{"compound": "pristine rhodium (111) substrate", "system": "S atom (bonded to H and C, and to 2 Rh of the surface) of intact adsorbed EtSH, surface coverage 1.01 nm⁻²", "method": "RPBE ΔSCF on r2SCAN+rVV10 geometries", "remark": "its lab check passed, but had no case like this; at best metastable, as a reacted form is lower", "binding energy of the S 2p3/2 photoemission line (zero at the Fermi level, calibrated using one measured line) [eV]": 164.03}
{"compound": "pristine ruthenium (0001) substrate", "system": "S atom (bonded to H and C, and to 2 Ru of the surface) of intact adsorbed EtSH, surface coverage 0.99 nm⁻²", "method": "RPBE ΔSCF on r2SCAN+rVV10 geometries", "remark": "its lab check passed, but had no case like this; at best metastable, as a reacted form is lower", "binding energy of the S 2p3/2 photoemission line (zero at the Fermi level, calibrated using one measured line) [eV]": 164.03}
{"compound": "clean (100) surface of silicon with p(2×2) ordering of buckled dimers", "system": "S atom (bonded to H and C, and to Si of the surface) of intact adsorbed EtSH, surface coverage 0.85 nm⁻²", "method": "r2SCAN ΔSCF on r2SCAN+rVV10 geometries", "remark": "its lab check passed, but had no case like this; at best metastable, as a reacted form is lower", "S 2p3/2 core-electron binding energy (CEBE) from the adsorbate-free substrate's vacuum level on a scale anchored to one measured line [eV]": 169.25}
{"compound": "Mo(110)-(2×1) with 0.5 ML of O in threefold hollow sites", "system": "S atom (in C6H13S; bonded to C, and to 3 Mo of the surface) of reacted HexSH (split into C6H13S (on Mo) and H (on Mo)), surface coverage 0.89 nm⁻²", "method": "RPBE ΔSCF on r2SCAN+rVV10 geometries", "remark": "its lab check passed, but had no case like this; other products may be lower", "binding energy of the S 2p3/2 photoemission line (zero at the Fermi level, calibrated using one measured line) [eV]": 162.31}
{"compound": "hydroxylated monoclinic ZrO2(-111), with 4.5 bridging OH per nm²", "system": "S atom (in C6H13S; bonded to C, and to Zr of the surface; accepting an H bond from O) of reacted HexSH (split into C6H13S (on Zr) and H (on O)), coverage 0.75 per nm²", "method": "r2SCAN ΔSCF on r2SCAN+rVV10 geometries", "remark": "its lab check passed, but had no case like this; other products may be lower", "S 2p3/2 core-electron binding energy (CEBE) from the adsorbate-free substrate's vacuum level on a scale anchored to one measured line [eV]": 165.87}
{"compound": "a-HfO2 functionalized with OH at 6.7 groups/nm²", "system": "S atom (bonded to 2 H, and to Hf of the surface) of intact adsorbed H2S, surface coverage 0.84 nm⁻²", "method": "r2SCAN ΔSCF on r2SCAN+rVV10 geometries", "remark": "its lab check passed, but had no case like this; one small patch, and a learned potential made the glass", "S 2p3/2 core-electron binding energy (CEBE) from the adsorbate-free substrate's vacuum level on a scale anchored to one measured line [eV]": 168.80}
{"compound": "pristine iridium (111) substrate", "system": "S atom (bonded to 2 O, and to 2 Ir of the surface) of intact adsorbed SO2, surface coverage 0.98 nm⁻²", "method": "r2SCAN ΔSCF on r2SCAN+rVV10 geometries", "binding energy of the S 2p3/2 photoemission line (zero at the Fermi level, calibrated using one measured line) [eV]": 165.16}
{"compound": "clean CoSi2(111) with the surface stacking sequence Si/Co/Si", "system": "S atom (bonded to 3 Si of the surface) of adsorbed atomic S, surface coverage 0.91 nm⁻²", "method": "RPBE ΔSCF on r2SCAN+rVV10 geometries", "remark": "its lab check passed, but had no case like this; a bond of the surface opens", "binding energy of the S 2p3/2 photoemission line (zero at the Fermi level, calibrated using one measured line) [eV]": 161.69}
{"compound": "low-cristobalite SiO2 (101) facet terminated by single silanols at 4.9/nm²", "system": "S atom (in Cl2HMoOS; bonded to H and Mo; accepting an H bond from O) of the adsorbed product of the step O-MoOCl3* + H2S → O-MoOCl2(SH)* + HCl (earlier: MoOCl4 binds at O-H and loses Cl as HCl), surface coverage 0.61 nm⁻²", "method": "PBEsol ΔSCF on r2SCAN+rVV10 geometries", "remark": "its lab check passed, but had no case like this; the product may have lower forms", "S 2p3/2 core-electron binding energy (CEBE) from the adsorbate-free substrate's vacuum level on a scale anchored to one measured line [eV]": 168.37}
{"compound": "am-Al2O3 with a surface F concentration of 7.2 at./nm²", "system": "S atom (bonded to 2 H, and to Al of the surface; donating an H bond to F) of intact adsorbed H2S, surface coverage 0.90 nm⁻²", "method": "r2SCAN ΔSCF on r2SCAN+rVV10 geometries", "remark": "its lab check passed, but had no case like this; one small patch, and a learned potential made the glass; the surface is metastable, as it has a lower form; a bond of the surface opens", "S 2p3/2 core-electron binding energy (CEBE) from the adsorbate-free substrate's vacuum level on a scale anchored to one measured line [eV]": 171.14}
{"compound": "zinc-blende ZnS(110), with one H2S for each top Zn, a third of them split into SH and H", "system": "surface S atom (bonded to 3 Zn, and to Hf of the adsorbate; 1.7 Å below the adsorbate-free surface's top heavy atom) beside the adsorbed product of the step S-H* + HfCl4 → S-HfCl3* + HCl, surface coverage 0.82 nm⁻²", "method": "HSE06 ΔSCF on r2SCAN+rVV10 geometries", "remark": "its lab check passed, but had no case like this; the surface is metastable, as it has a lower form; the product may have lower forms", "S 2p3/2 core-electron binding energy (CEBE) from the adsorbate-free substrate's vacuum level on a scale anchored to one measured line [eV]": 166.56, "S 2p3/2 core-level shift with respect to the substrate line [eV]": 0.19}
{"compound": "bare W(110)", "system": "S atom (in C4H9S; bonded to C, and to 3 W of the surface) of reacted BuSH (split into C4H9S (on W) and H (on W)), coverage 0.88 per nm²", "method": "r2SCAN ΔSCF on r2SCAN+rVV10 geometries", "remark": "its lab check passed, but had no case like this; other products may be lower", "binding energy of the S 2p3/2 photoemission line (zero at the Fermi level, calibrated using one measured line) [eV]": 162.96}
{"compound": "bare amorphous InGaZnO4", "system": "S atom (bonded to H and C, and to Ga of the surface) of intact adsorbed EtSH, coverage 0.86 per nm²", "method": "r2SCAN ΔSCF on r2SCAN+rVV10 geometries", "remark": "its lab check passed, but had no case like this; one small patch, and a learned potential made the glass; at best metastable, as a reacted form is lower", "S 2p3/2 core-electron binding energy (CEBE) from the adsorbate-free substrate's vacuum level on a scale anchored to one measured line [eV]": 169.50}
{"compound": "clean NiAl(110)", "system": "S atom (bonded to 2 H, and to Ni of the surface) of intact adsorbed H2S, surface coverage 1.08 nm⁻²", "method": "r2SCAN ΔSCF on r2SCAN+rVV10 geometries", "remark": "its lab check passed, but had no case like this", "binding energy of the S 2p3/2 photoemission line (zero at the Fermi level, calibrated using one measured line) [eV]": 164.01}
{"compound": "beta-Si3N4 (0001) (clean surface)", "system": "S atom (bonded to 2 H, and to Si of the surface) of intact adsorbed H2S, surface coverage 0.67 nm⁻²", "method": "HSE06 ΔSCF on r2SCAN+rVV10 geometries", "remark": "its lab check passed, but had no case like this; the surface is metastable, as it has a lower form; at best metastable, as a reacted form is lower", "S 2p3/2 core-electron binding energy (CEBE) from the adsorbate-free substrate's vacuum level on a scale anchored to one measured line [eV]": 171.00}
{"compound": "gaseous thionyl chloride (SOCl2)", "system": "S atom (bonded to O and 2 Cl), isolated gas-phase molecule", "method": "r2SCAN ΔSCF on r2SCAN+rVV10 geometries", "binding energy Eb of the sulfur 2p3/2 level with respect to the vacuum level on a scale anchored to one measured peak [eV]": 174.39, "S 2p3/2 binding energy shift relative to S bonded to 2 H in gas-phase H2S [eV]": 4.19, "initial-state contribution to the S 2p3/2 core-level shift relative to S bonded to 2 H in gas-phase H2S [eV]": 4.90, "final-state effect on the S 2p3/2 core-electron binding energy shift from S bonded to 2 H in gaseous H2S [eV]": -0.71}